Relaxed structures from a DFT study of W on Mg's site in MgZnO2 (Pmc21)

They can include metastable forms and reference structures, such as a clean host or a free molecule. Learned potentials proposed many of the starting structures, and made any amorphous part.

A periodic cell (Mg39O80WZn40, charge +3, atomic moments summing to 0.9 μB), relaxed in r2SCAN with forces of up to 0.23 eV/Å left:
160
Lattice="13.0582 0 0 6.5291 5.614 -10.3053 6.5291 11.228 5.1527" pbc="T T T"
Mg 9.821 4.626 -7.719
Mg 13.058 4.644 -7.731
Mg 16.295 4.626 -7.717
Zn 11.463 7.505 -7.722
Zn 14.651 7.504 -7.721
Mg 9.827 10.315 -7.728
Mg 13.057 10.296 -7.73
Mg 16.285 10.315 -7.726
Mg 19.586 10.306 -7.71
Mg 6.529 4.565 -7.625
Zn 8.273 7.534 -7.523
Zn 17.845 7.533 -7.514
O 6.529 6.552 -7.427
O 17.939 9.4 -7.174
O 21.233 9.4 -7.175
O 9.826 6.505 -7.13
O 13.057 6.513 -7.125
O 16.289 6.506 -7.129
O 11.429 9.374 -7.142
O 14.684 9.373 -7.14
O 13.056 12.168 -7.118
O 16.303 12.175 -7.118
O 19.585 12.168 -7.139
O 22.867 12.175 -7.118
Zn 4.869 3.713 -5.155
Zn 8.194 3.711 -5.155
Zn 11.446 3.732 -5.17
Zn 14.673 3.727 -5.17
Mg 6.531 6.561 -5.222
Mg 13.058 6.559 -5.152
Mg 13.057 12.165 -5.151
Mg 19.587 12.194 -5.168
Zn 14.83 14.877 -5.198
Zn 24.34 14.877 -5.2
Zn 17.982 14.957 -5.155
Zn 21.192 14.958 -5.154
Mg 9.834 6.541 -5.136
Mg 16.282 6.54 -5.134
Zn 8.176 9.385 -5.142
Zn 11.436 9.351 -5.146
Zn 14.675 9.351 -5.144
Zn 17.938 9.382 -5.141
Mg 9.797 12.166 -5.148
Mg 16.318 12.166 -5.147
O 6.532 4.695 -4.653
O 8.162 7.46 -4.675
O 17.956 7.458 -4.676
O 9.813 4.668 -4.555
O 16.305 4.667 -4.555
O 11.438 7.469 -4.561
O 14.678 7.469 -4.561
O 9.8 10.3 -4.552
O 16.314 10.299 -4.552
O 19.586 10.309 -4.594
O 11.434 13.084 -4.552
O 14.681 13.083 -4.552
O 17.948 13.085 -4.58
O 21.226 13.086 -4.58
O 13.06 4.681 -4.548
O 13.056 10.306 -4.542
O 16.324 15.924 -4.536
O 19.587 15.939 -4.549
O 22.851 15.926 -4.535
O 13.06 15.988 -4.507
Zn 4.92 1.867 -2.595
Zn 8.131 1.866 -2.596
Zn 11.31 1.925 -2.608
Zn 14.8 1.922 -2.606
Mg 6.529 4.658 -2.647
Mg 9.779 4.669 -2.591
Mg 13.057 4.668 -2.594
Mg 16.335 4.669 -2.59
Zn 8.157 7.479 -2.639
Zn 11.434 7.487 -2.572
Zn 14.675 7.487 -2.572
Zn 17.958 7.48 -2.638
Mg 9.797 10.257 -2.575
Mg 13.058 10.26 -2.572
Mg 16.32 10.257 -2.575
Mg 19.587 10.263 -2.617
Zn 11.418 13.059 -2.559
Zn 14.699 13.06 -2.56
Zn 17.96 13.074 -2.599
Zn 21.215 13.073 -2.598
O 4.904 3.749 -2.017
O 8.154 3.748 -2.018
O 11.427 3.747 -1.969
O 14.687 3.747 -1.969
O 6.529 6.526 -2.04
O 9.782 6.534 -2.001
O 13.056 6.512 -1.951
O 16.331 6.535 -2.003
O 8.151 9.349 -2.026
O 17.965 9.348 -2.024
O 11.427 9.359 -1.983
O 14.69 9.359 -1.983
O 9.781 12.132 -1.98
O 13.058 12.138 -1.972
O 16.336 12.132 -1.98
O 19.587 12.124 -1.998
O 17.97 14.95 -1.989
O 21.204 14.949 -1.989
O 11.401 14.96 -1.998
O 14.716 14.96 -1.999
O 13.055 0.93 -1.636
Mg 6.53 6.587 -0.053
Mg 3.382 0.904 -0.033
Mg 9.675 0.905 -0.033
Mg 6.528 0.969 0.007
Zn 4.935 3.766 -0.026
Zn 8.131 3.766 -0.027
Zn 11.385 3.925 -0.031
Zn 14.728 3.927 -0.032
Mg 9.763 6.612 -0.024
Mg 13.058 6.603 0.017
Mg 16.352 6.61 -0.025
Zn 8.147 9.377 -0.034
Zn 11.431 9.356 0.002
Zn 14.693 9.355 0.002
Zn 17.972 9.374 -0.031
Mg 9.786 12.168 -0.017
Mg 13.059 12.161 -0.003
Mg 16.334 12.169 -0.017
Mg 19.588 12.175 -0.046
W 13.055 1.006 0.277
O 1.648 1.794 0.548
O 11.408 1.798 0.546
O 4.905 1.89 0.592
O 8.153 1.891 0.592
O 3.293 4.717 0.597
O 6.533 4.727 0.598
O 9.767 4.72 0.599
O 13.057 4.671 0.611
O 8.139 7.504 0.575
O 11.409 7.465 0.588
O 14.708 7.464 0.59
O 17.977 7.501 0.574
O 9.783 10.305 0.583
O 13.061 10.297 0.609
O 16.338 10.306 0.583
O 19.588 10.344 0.642
O 11.419 13.069 0.582
O 14.7 13.068 0.581
O 17.978 13.069 0.621
O 21.198 13.066 0.621
Mg 9.802 10.259 2.538
Mg 16.312 10.26 2.539
Zn 4.908 7.488 2.552
Zn 8.144 7.489 2.554
Zn 11.411 7.494 2.577
Zn 14.7 7.495 2.579
Mg 6.528 10.256 2.59
Mg 13.057 10.263 2.576
O 8.158 9.395 3.177
O 11.418 9.376 3.172
O 14.697 9.377 3.173
O 17.956 9.394 3.177
O 9.79 12.131 3.179
O 13.055 12.137 3.19
O 16.322 12.132 3.179

A periodic cell (Mg15O32WZn16, atomic moments summing to 2 μB), relaxed in r2SCAN:
64
Lattice="-6.5291 5.614 5.1527 -6.5291 5.614 -5.1527 -6.5291 -5.614 5.1527" pbc="T T T"
Mg -9.8 4.679 -2.56
Mg -6.543 4.583 -2.272
O -9.772 6.555 -1.973
O -8.227 3.727 -1.909
O -4.859 3.726 -1.91
Zn -11.325 9.347 -0.058
Mg -9.851 0.964 -0.013
Mg -6.543 0.983 -0.004
Mg -3.234 0.963 -0.013
Zn -11.494 3.819 -0.02
Mg -9.789 6.578 0.006
Zn -8.228 3.734 0.076
Zn -4.873 3.736 0.075
W -13.074 0.521 0.154
O -11.56 1.899 0.521
O -8.206 1.844 0.592
O -4.879 1.845 0.593
O -9.845 4.715 0.615
O -6.549 4.715 0.593
O -13.08 4.778 0.625
O -11.412 7.504 0.575
O -13.065 10.038 0.886
Mg -9.817 -0.935 2.589
Mg -6.545 -0.919 2.557
Zn -14.68 1.883 2.574
Zn -11.461 1.892 2.578
Zn -8.179 1.855 2.575
Zn -4.899 1.856 2.575
Mg -13.074 4.689 2.587
Mg -9.828 4.673 2.576
Mg -6.545 4.684 2.582
Zn -14.711 7.491 2.574
Zn -11.429 7.489 2.573
O -8.184 3.753 3.123
O -4.903 3.756 3.122
O -8.171 -1.815 3.155
O -4.919 -1.812 3.157
O -13.069 0.903 3.196
O -9.84 0.942 3.176
O -6.54 0.94 3.189
O -14.697 3.752 3.163
O -11.451 3.758 3.169
O -16.339 6.54 3.178
O -9.805 6.536 3.179
O -13.071 6.562 3.178
Zn -8.139 -1.793 5.13
Zn -8.283 3.733 5.099
Mg -13.072 0.99 5.178
Mg -9.828 0.967 5.156
Mg -6.543 1.019 5.158
Zn -14.684 3.755 5.159
Zn -11.457 3.762 5.166
O -8.057 -3.712 5.672
O -8.203 1.89 5.729
O -13.074 4.728 5.745
O -9.784 -0.896 5.766
O -14.697 1.875 5.774
O -11.448 1.878 5.772
O -16.305 4.719 5.771
O -9.836 4.719 5.776
Mg -9.789 -0.938 7.726
Zn -14.728 1.913 7.766
Zn -11.415 1.921 7.762
O -13.07 0.977 8.443

A periodic cell (Mg15O32WZn16, atomic moments summing to 2 μB), relaxed in r2SCAN:
64
Lattice="-6.5291 5.614 5.1527 -6.5291 5.614 -5.1527 -6.5291 -5.614 5.1527" pbc="T T T"
Mg -9.768 4.638 -2.589
Mg -6.485 4.652 -2.611
O -4.875 3.738 -2.009
O -8.115 3.751 -2.037
O -9.802 6.488 -1.932
Mg -9.764 0.893 -0.064
Mg -3.4 0.881 -0.08
Zn -11.319 9.335 -0.064
Mg -6.556 0.94 -0.032
Zn -11.45 3.702 -0.041
Zn -8.139 3.721 -0.038
Zn -4.884 3.741 -0.017
Mg -9.792 6.514 0.04
O -11.459 1.729 0.485
O -12.923 10.385 0.526
O -8.178 1.843 0.554
O -4.939 1.853 0.56
O -9.805 4.622 0.568
O -13.034 4.72 0.591
O -6.519 4.671 0.609
O -11.406 7.479 0.561
Mg -9.779 -0.97 2.548
Mg -6.494 -0.976 2.532
Zn -11.409 1.823 2.539
Zn -8.143 1.84 2.541
Zn -4.876 1.824 2.547
Mg -9.776 4.599 2.532
Zn -14.649 7.481 2.53
Zn -11.429 7.475 2.545
Mg -13.036 4.64 2.563
Mg -6.481 4.591 2.574
Zn -14.716 1.851 2.752
O -8.137 -1.881 3.11
O -4.873 -1.884 3.136
O -6.516 0.887 3.149
O -11.411 3.698 3.116
O -8.133 3.724 3.129
O -4.835 3.706 3.114
O -16.255 6.502 3.13
O -9.806 6.481 3.115
O -13.043 0.893 3.181
O -9.781 0.9 3.151
O -14.666 3.743 3.174
O -13.041 6.511 3.155
Zn -8.144 -1.736 5.074
Mg -9.767 0.985 5.123
Mg -6.505 0.977 5.115
Zn -11.417 3.699 5.115
Zn -8.138 3.804 5.105
W -6.87 -4.499 5.237
Mg -13.029 0.914 5.159
Zn -14.646 3.708 5.173
O -9.78 -0.891 5.712
O -11.413 1.835 5.734
O -8.127 1.913 5.689
O -16.263 4.67 5.741
O -13.023 4.683 5.72
O -9.803 4.67 5.742
O -8.427 -3.643 5.832
O -14.663 1.808 5.761
Mg -9.753 -0.975 7.679
Zn -11.344 1.856 7.716
Zn -14.667 1.821 7.752
O -12.93 0.843 8.406

A periodic cell (Mg15O32WZn16, atomic moments summing to 2 μB), relaxed in r2SCAN with forces of up to 0.19 eV/Å left:
64
Lattice="-6.5291 5.614 5.1527 -6.5291 5.614 -5.1527 -6.5291 -5.614 5.1527" pbc="T T T"
Mg -9.801 4.684 -2.527
Mg -6.491 4.663 -2.401
O -8.16 3.784 -1.961
O -4.856 3.743 -1.929
O -9.793 6.558 -1.933
Mg -3.268 0.903 -0.01
Mg -9.804 0.968 0.011
Mg -6.522 0.972 0.011
Zn -8.185 3.736 0.029
Zn -4.861 3.749 0.047
Zn -11.457 3.758 0.038
Mg -9.806 6.561 0.036
Zn -11.294 9.332 -0.022
O -11.494 1.842 0.567
O -8.166 1.855 0.584
O -4.871 1.863 0.6
O -9.81 4.696 0.612
O -6.526 4.701 0.588
O -13.059 4.772 0.626
O -11.422 7.5 0.595
O -12.824 10.349 0.785
Mg -6.556 4.598 2.539
Mg -9.789 -0.949 2.595
Mg -6.523 -0.946 2.586
Zn -8.175 1.836 2.568
Zn -11.433 1.867 2.574
Zn -4.898 1.863 2.581
Mg -9.818 4.642 2.576
Mg -16.321 4.694 2.588
Mg -13.065 4.693 2.594
Zn -14.68 7.533 2.562
Zn -11.46 7.502 2.587
Zn -14.697 1.905 2.717
O -8.186 3.71 3.103
O -8.15 -1.878 3.185
O -4.905 -1.834 3.21
O -13.066 0.943 3.231
O -9.811 0.912 3.196
O -6.529 0.921 3.19
O -11.453 3.745 3.163
O -14.698 3.788 3.189
O -4.899 3.77 3.162
O -9.853 6.521 3.165
O -16.292 6.555 3.195
O -13.079 6.559 3.193
W -6.822 -4.855 5.074
Zn -8.206 3.905 5.103
Zn -8.148 -1.736 5.157
Mg -13.053 0.97 5.199
Mg -9.78 1.02 5.161
Mg -6.544 1.03 5.155
Zn -11.458 3.741 5.15
Zn -14.667 3.768 5.18
O -8.16 1.995 5.718
O -8.173 -3.657 5.813
O -9.781 -0.859 5.778
O -14.695 1.867 5.767
O -11.431 1.867 5.773
O -16.279 4.718 5.782
O -13.062 4.717 5.774
O -9.894 4.687 5.827
Zn -14.786 1.871 7.729
Zn -11.326 1.946 7.735
O -12.975 0.919 8.323

A periodic cell (Mg39O80WZn40, charge +1, atomic moments summing to 2.5 μB), relaxed in r2SCAN with forces of up to 0.17 eV/Å left:
160
Lattice="13.0582 0 0 6.5291 5.614 -10.3053 6.5291 11.228 5.1527" pbc="T T T"
Mg 9.799 4.65 -7.695
Mg 13.054 4.658 -7.723
Mg 16.307 4.651 -7.714
Zn 11.437 7.495 -7.724
Zn 14.688 7.49 -7.723
Zn 17.954 7.479 -7.73
Mg 9.806 10.29 -7.718
Mg 13.059 10.275 -7.729
Mg 16.321 10.267 -7.726
Mg 19.579 10.284 -7.713
Mg 6.5 4.622 -7.586
Zn 8.187 7.508 -7.578
O 17.956 9.351 -7.153
O 6.539 6.527 -7.136
O 9.806 6.531 -7.11
O 13.06 6.531 -7.124
O 16.33 6.53 -7.135
O 11.427 9.372 -7.137
O 14.688 9.369 -7.139
O 21.224 9.393 -7.135
O 13.051 12.149 -7.123
O 16.32 12.138 -7.124
O 19.58 12.151 -7.123
O 22.854 12.16 -7.119
Zn 14.678 3.75 -5.155
Mg 13.062 6.574 -5.152
Mg 16.316 6.569 -5.156
Zn 17.941 9.36 -5.151
Mg 13.063 12.195 -5.151
Mg 16.314 12.194 -5.151
Mg 19.582 12.183 -5.151
Zn 24.362 14.912 -5.16
Zn 14.749 15.003 -5.182
Zn 21.197 14.969 -5.151
Zn 4.869 3.731 -5.119
Zn 8.169 3.734 -5.12
Zn 11.431 3.751 -5.149
Mg 6.519 6.573 -5.138
Mg 9.808 6.567 -5.129
Zn 8.158 9.368 -5.134
Zn 11.43 9.36 -5.145
Zn 14.683 9.36 -5.147
Mg 22.842 12.17 -5.147
Zn 17.976 14.961 -5.14
O 6.518 4.693 -4.567
O 8.16 7.472 -4.582
O 11.434 7.478 -4.558
O 14.691 7.477 -4.563
O 17.947 7.474 -4.571
O 16.314 10.319 -4.556
O 19.578 10.307 -4.56
O 11.419 13.078 -4.554
O 14.684 13.138 -4.571
O 17.953 13.084 -4.562
O 21.217 13.088 -4.566
O 9.799 4.693 -4.538
O 13.057 4.7 -4.54
O 16.303 4.698 -4.537
O 9.794 10.305 -4.546
O 13.058 10.324 -4.548
O 16.358 15.917 -4.507
O 19.588 15.932 -4.538
O 22.825 15.928 -4.532
O 12.943 15.9 -4.437
Zn 4.92 1.873 -2.574
Zn 8.147 1.87 -2.563
Zn 11.318 1.919 -2.604
Zn 14.776 1.888 -2.605
Mg 6.523 4.659 -2.585
Mg 9.785 4.673 -2.567
Mg 13.052 4.667 -2.577
Mg 16.317 4.669 -2.57
Zn 8.155 7.485 -2.581
Zn 11.428 7.492 -2.57
Zn 14.684 7.49 -2.574
Zn 17.945 7.487 -2.581
Mg 9.793 10.263 -2.574
Mg 13.059 10.274 -2.576
Mg 16.315 10.273 -2.584
Mg 19.582 10.271 -2.589
Zn 11.419 13.075 -2.559
Zn 14.693 13.099 -2.575
Zn 17.955 13.096 -2.577
Zn 21.217 13.092 -2.579
O 14.68 3.734 -1.966
O 4.888 3.755 -1.992
O 8.157 3.756 -1.991
O 11.422 3.761 -1.981
O 6.521 6.531 -1.988
O 9.79 6.54 -1.976
O 13.057 6.529 -1.964
O 16.316 6.533 -1.968
O 8.154 9.365 -2
O 11.428 9.371 -1.984
O 14.689 9.369 -1.986
O 17.949 9.37 -2.002
O 9.783 12.135 -1.972
O 13.063 12.148 -1.973
O 16.32 12.146 -1.981
O 19.585 12.142 -1.983
O 11.389 14.953 -1.957
O 14.692 14.977 -1.966
O 17.96 14.974 -1.974
O 21.208 14.972 -1.981
W 13.316 0.8 -0.055
Mg 3.301 0.922 -0.003
Mg 9.797 0.947 0.009
Mg 6.54 0.96 0.013
Zn 4.908 3.747 -0.001
Zn 8.161 3.75 0.002
Zn 11.431 3.748 0.005
Zn 14.695 3.876 0.005
Mg 6.528 6.575 -0.012
Mg 9.795 6.572 -0.001
Mg 13.05 6.594 0.006
Mg 16.33 6.597 0.003
Zn 8.171 9.355 -0.014
Zn 11.431 9.362 0.004
Zn 14.691 9.361 0.001
Zn 17.952 9.37 -0.021
Mg 9.792 12.175 -0.005
Mg 13.06 12.18 0.001
Mg 16.317 12.179 -0.012
Mg 19.581 12.188 -0.024
O 11.505 1.816 0.547
O 4.896 1.866 0.59
O 8.179 1.868 0.591
O 3.281 4.717 0.61
O 6.531 4.704 0.6
O 9.804 4.689 0.6
O 13.046 4.713 0.616
O 8.159 7.475 0.577
O 11.419 7.483 0.595
O 14.691 7.479 0.596
O 17.964 7.494 0.59
O 9.791 10.309 0.599
O 13.061 10.312 0.611
O 16.327 10.313 0.601
O 19.591 10.322 0.585
O 11.422 13.076 0.593
O 14.692 13.081 0.601
O 17.954 13.085 0.59
O 21.209 13.082 0.6
O 1.659 1.941 0.656
Mg 6.535 10.219 2.525
Zn 4.896 7.483 2.575
Zn 8.162 7.454 2.564
Zn 11.417 7.487 2.584
Zn 14.682 7.488 2.585
Mg 9.799 10.261 2.563
Mg 13.056 10.272 2.583
Mg 16.315 10.271 2.566
O 8.159 9.348 3.143
O 11.423 9.37 3.175
O 14.692 9.371 3.168
O 17.961 9.383 3.18
O 9.813 12.139 3.18
O 13.058 12.143 3.195
O 16.31 12.136 3.195
O 19.52 12.157 3.187

A periodic cell (Mg15O32WZn16, charge +1, atomic moments summing to 2.6 μB), relaxed in r2SCAN with forces of up to 0.19 eV/Å left:
64
Lattice="-6.5291 5.614 5.1527 -6.5291 5.614 -5.1527 -6.5291 -5.614 5.1527" pbc="T T T"
Mg -6.573 4.662 -2.583
O -8.191 3.768 -1.991
O -4.935 3.784 -2.014
O -9.806 6.55 -1.983
Zn -11.426 3.911 -0.052
Mg -9.687 0.936 -0.044
Mg -3.306 0.941 -0.047
Mg -6.514 0.981 -0.016
Zn -8.172 3.764 -0.003
Zn -4.918 3.758 -0.019
Mg -9.815 6.624 -0.01
Zn -11.429 9.403 -0.033
W -12.783 1.098 0.114
O -8.132 1.888 0.584
O -4.89 1.883 0.574
O -13.086 4.718 0.597
O -6.541 4.727 0.598
O -9.797 4.751 0.58
O -11.456 7.534 0.565
O -13.175 10.378 0.554
O -11.219 1.999 0.682
Mg -9.821 4.687 2.547
Mg -9.819 -0.939 2.571
Mg -6.56 -0.936 2.557
Mg -3.283 -0.935 2.564
Zn -14.728 1.885 2.583
Zn -8.16 1.868 2.57
Zn -4.916 1.878 2.559
Mg -6.569 4.643 2.567
Mg -13.082 4.681 2.574
Zn -14.699 7.503 2.57
Zn -11.463 7.514 2.555
Zn -11.366 1.917 2.756
O -4.924 -1.859 3.141
O -13.055 0.945 3.11
O -14.71 3.753 3.142
O -8.207 3.755 3.135
O -4.93 3.764 3.149
O -9.837 6.553 3.146
O -8.184 -1.849 3.151
O -9.776 0.916 3.219
O -6.534 0.924 3.177
O -11.445 3.797 3.184
O -16.337 6.532 3.151
O -13.078 6.551 3.168
Zn -8.176 -1.851 5.122
Mg -13.082 0.963 5.117
Mg -6.553 0.993 5.144
Zn -8.275 3.73 5.103
Zn -14.698 3.756 5.139
Mg -9.8 0.943 5.191
Zn -11.468 3.77 5.181
O -8.148 -3.823 5.674
O -9.798 -0.939 5.748
O -14.692 1.878 5.728
O -11.457 1.86 5.742
O -8.184 1.884 5.739
O -13.091 4.726 5.744
O -16.33 4.711 5.751
O -9.839 4.711 5.754
Mg -9.82 -0.963 7.713
Zn -14.758 1.904 7.708
Zn -11.431 1.871 7.724
O -13.148 0.906 8.424

A periodic cell (Mg15O32WZn16, charge +4), relaxed in HSE06 with forces of up to 0.21 eV/Å left:
64
Lattice="-6.5291 5.614 5.1527 -6.5291 5.614 -5.1527 -6.5291 -5.614 5.1527" pbc="T T T"
Mg -9.781 4.677 -2.579
Mg -6.526 4.608 -2.409
O -8.179 3.742 -1.999
O -4.873 3.742 -1.999
O -9.797 6.537 -1.977
Zn -11.415 3.952 -0.063
Zn -11.193 9.207 -0.073
Mg -9.68 0.92 -0.028
Mg -3.371 0.92 -0.028
Mg -6.526 0.987 0.008
Zn -8.164 3.732 -0.015
Zn -4.888 3.732 -0.016
Mg -9.793 6.534 -0.001
Mg -13.055 6.591 0.011
W -13.054 0.911 0.058
O -11.545 1.766 0.526
O -8.158 1.883 0.607
O -4.893 1.883 0.606
O -13.055 4.684 0.609
O -9.785 4.676 0.601
O -6.526 4.721 0.554
O -11.408 7.451 0.61
O -13.056 10.458 0.629
Mg -6.525 4.508 2.486
Mg -9.802 -0.934 2.574
Mg -6.526 -0.933 2.552
Zn -8.133 1.851 2.576
Zn -4.919 1.85 2.575
Mg -13.055 4.681 2.59
Mg -9.783 4.661 2.561
Zn -14.659 7.473 2.595
Zn -11.453 7.473 2.595
Zn -14.736 1.91 2.827
Zn -11.375 1.91 2.826
O -13.055 0.934 3.051
O -8.151 -1.867 3.162
O -4.902 -1.869 3.163
O -9.784 0.925 3.177
O -6.526 0.913 3.202
O -14.693 3.774 3.157
O -11.417 3.774 3.157
O -8.155 3.755 3.178
O -4.896 3.753 3.178
O -16.336 6.53 3.183
O -13.056 6.536 3.193
O -9.774 6.53 3.182
Zn -8.166 -1.662 5.089
Mg -13.055 0.959 5.113
Zn -8.387 3.595 5.08
Zn -14.649 3.798 5.145
Zn -11.461 3.797 5.146
Mg -9.789 0.921 5.153
O -8.035 -3.847 5.675
O -14.681 1.872 5.691
O -11.431 1.872 5.693
O -9.796 -0.938 5.753
O -8.173 1.838 5.763
O -16.316 4.706 5.759
O -13.055 4.725 5.752
O -9.794 4.706 5.758
Zn -14.927 2.001 7.591
Zn -11.191 1.996 7.595
Mg -9.798 -0.953 7.713
O -13.049 0.82 8.595

A periodic cell (Mg15O32WZn16, charge +3, net moment 1 μB), relaxed in HSE06 with forces of up to 0.19 eV/Å left:
64
Lattice="-6.5291 5.614 5.1527 -6.5291 5.614 -5.1527 -6.5291 -5.614 5.1527" pbc="T T T"
Mg -6.525 4.595 -2.487
O -8.173 3.747 -1.993
O -4.877 3.747 -1.993
O -9.806 6.532 -1.974
Mg -9.672 0.906 -0.056
Mg -3.378 0.906 -0.057
Zn -11.403 3.891 -0.06
Zn -11.296 9.272 -0.056
Mg -6.525 0.975 -0.005
Zn -8.15 3.74 -0.006
Zn -4.9 3.74 -0.006
Mg -13.054 6.57 0.005
Mg -9.795 6.554 0.008
W -13.054 0.988 0.157
O -11.425 1.77 0.514
O -8.151 1.878 0.597
O -4.899 1.878 0.597
O -13.054 4.657 0.602
O -9.786 4.681 0.595
O -6.525 4.742 0.571
O -11.423 7.469 0.594
O -13.053 10.402 0.628
Mg -6.525 -0.938 2.548
Mg -6.525 4.629 2.536
Mg -9.792 -0.949 2.568
Mg -3.258 -0.949 2.568
Zn -8.126 1.867 2.573
Zn -4.924 1.867 2.573
Mg -13.054 4.669 2.585
Mg -9.78 4.658 2.557
Zn -14.668 7.48 2.579
Zn -11.439 7.48 2.579
Zn -14.763 1.907 2.734
Zn -11.345 1.906 2.733
O -13.054 0.939 2.961
O -16.331 6.529 3.15
O -9.776 6.529 3.15
O -8.148 -1.871 3.154
O -4.902 -1.871 3.154
O -9.773 0.918 3.179
O -6.525 0.909 3.193
O -14.694 3.763 3.152
O -11.414 3.762 3.152
O -8.144 3.768 3.164
O -4.906 3.768 3.163
O -13.054 6.532 3.177
Zn -8.176 -1.723 5.093
Mg -13.054 0.961 5.057
Zn -8.284 3.657 5.097
Zn -11.447 3.765 5.15
Mg -9.784 0.94 5.161
Zn -14.661 3.765 5.15
O -8.154 -3.845 5.666
O -9.793 -0.933 5.748
O -14.664 1.853 5.703
O -11.444 1.853 5.703
O -8.156 1.855 5.747
O -16.315 4.692 5.748
O -13.054 4.711 5.738
O -9.793 4.692 5.748
Zn -14.795 1.934 7.649
Zn -11.312 1.934 7.649
Mg -9.799 -0.957 7.71
O -13.054 0.932 8.582

A periodic cell (Mg15O32WZn16, charge +2, net moment 2 μB), relaxed in HSE06 with forces of up to 0.20 eV/Å left:
64
Lattice="-6.5291 5.614 5.1527 -6.5291 5.614 -5.1527 -6.5291 -5.614 5.1527" pbc="T T T"
Mg -6.526 4.553 -2.526
O -8.175 3.743 -1.975
O -4.877 3.743 -1.975
O -9.81 6.527 -1.957
Zn -11.41 3.852 -0.062
Zn -11.323 9.284 -0.061
Mg -9.716 0.94 -0.048
Mg -3.336 0.94 -0.048
Mg -6.526 0.972 -0.01
Zn -8.153 3.749 0.016
Zn -4.9 3.749 0.016
Mg -13.055 6.569 0.013
Mg -9.784 6.562 0.025
W -13.054 0.942 0.341
O -11.391 1.875 0.568
O -8.152 1.873 0.594
O -4.9 1.874 0.594
O -13.055 4.672 0.606
O -9.793 4.688 0.602
O -6.526 4.755 0.579
O -11.419 7.47 0.596
O -13.055 10.263 0.597
Mg -9.791 -0.956 2.572
Mg -3.261 -0.956 2.572
Mg -6.526 -0.94 2.554
Zn -8.129 1.863 2.574
Zn -4.923 1.863 2.574
Mg -13.055 4.667 2.588
Mg -9.785 4.666 2.566
Mg -6.526 4.685 2.575
Zn -14.691 7.477 2.581
Zn -11.419 7.477 2.581
Zn -14.796 1.926 2.66
Zn -11.313 1.926 2.66
O -13.055 0.921 2.847
O -8.149 -1.871 3.138
O -4.903 -1.871 3.138
O -8.149 3.761 3.145
O -4.903 3.761 3.145
O -9.771 0.913 3.195
O -6.526 0.91 3.198
O -14.694 3.767 3.178
O -11.416 3.768 3.178
O -16.343 6.536 3.153
O -13.055 6.54 3.17
O -9.767 6.536 3.153
Mg -13.055 0.966 5.024
Zn -8.171 -1.762 5.09
Zn -8.258 3.67 5.091
Mg -9.797 0.948 5.177
Zn -14.675 3.758 5.177
Zn -11.436 3.759 5.177
O -8.19 -3.739 5.721
O -14.65 1.85 5.722
O -11.46 1.85 5.722
O -8.163 1.856 5.749
O -16.331 4.708 5.749
O -13.055 4.714 5.743
O -9.78 4.708 5.749
O -9.789 -0.926 5.755
Mg -9.796 -0.948 7.719
Zn -14.681 1.873 7.719
Zn -11.429 1.873 7.718
O -13.055 0.92 8.604

A periodic cell (Mg15O32WZn16, charge +1, net moment 3 μB), relaxed in HSE06 with forces of up to 0.14 eV/Å left:
64
Lattice="-6.5291 5.614 5.1527 -6.5291 5.614 -5.1527 -6.5291 -5.614 5.1527" pbc="T T T"
Mg -9.774 4.677 -2.584
Mg -6.53 4.685 -2.614
O -8.149 3.773 -2
O -4.911 3.773 -2
O -9.808 6.532 -1.954
Mg -9.714 0.915 -0.015
Mg -3.345 0.915 -0.015
Mg -6.53 0.972 0.013
Zn -11.473 3.804 -0.037
Zn -8.168 3.755 -0.016
Zn -4.892 3.755 -0.016
Mg -13.059 6.62 0.002
Mg -9.821 6.563 0.016
Zn -11.421 9.385 -0.008
O -13.059 10.401 0.547
O -8.157 1.879 0.595
O -4.903 1.879 0.595
O -9.821 4.679 0.591
O -6.53 4.687 0.607
O -13.059 4.762 0.635
O -11.426 7.511 0.597
O -11.364 1.797 0.653
Mg -9.814 -0.937 2.568
Mg -6.529 -0.941 2.565
Zn -8.159 1.866 2.581
Zn -4.9 1.866 2.581
Mg -6.529 4.565 2.559
Mg -13.059 4.686 2.6
Mg -9.799 4.655 2.563
Zn -14.672 7.505 2.578
Zn -11.445 7.504 2.578
Zn -14.717 1.871 2.713
Zn -11.4 1.871 2.713
O -8.179 -1.843 3.134
O -4.88 -1.842 3.134
O -13.059 0.933 3.179
O -9.78 0.918 3.199
O -6.529 0.923 3.183
O -8.178 3.746 3.162
O -4.881 3.746 3.162
O -14.688 3.759 3.165
O -11.43 3.758 3.165
O -16.326 6.537 3.173
O -9.791 6.537 3.174
O -13.059 6.552 3.199
W -6.53 -4.317 5.026
Zn -8.116 -1.81 5.116
Zn -8.167 3.771 5.144
Mg -13.059 0.93 5.157
Mg -9.767 0.949 5.168
Zn -14.681 3.75 5.156
Zn -11.437 3.75 5.156
O -9.767 -0.935 5.743
O -14.69 1.849 5.723
O -11.427 1.849 5.723
O -8.162 1.897 5.749
O -13.059 4.704 5.748
O -8.224 -3.817 5.806
O -16.309 4.688 5.752
O -9.808 4.688 5.752
Mg -9.789 -0.959 7.715
Zn -14.772 1.929 7.67
Zn -11.345 1.929 7.67
O -13.058 0.857 8.303
